DFT results

When aniline adsorbed on (101) surface of α-cristobalite SiO2 at a coverage of 4.9 OCH3 nm⁻² (1.63 nm² supercell) is calculated with transition-state theory on optB88-vdW//r2SCAN+rVV10 (remark: not checked against measurements), the activation energy for molecular desorption from the Arrhenius equation at 250 °C is 0.63 eV, the log10 k_des (k_des in s⁻¹) for desorption of the intact molecule at 150 °C is 9.4, the log10 k_des (k_des in s⁻¹) for desorption of the intact molecule at 250 °C is 10.9, the log10 k_des (k_des in s⁻¹) for desorption of the intact molecule at 350 °C is 11.8 and the log10 k_des (k_des in s⁻¹) for desorption of the intact molecule at 450 °C is 12.5.